First-principles data

WC predicts that Ru₇Ir [Fm-3m] has a density of states within about 0.2 eV of the Fermi level of 1.011 states/eV per atom.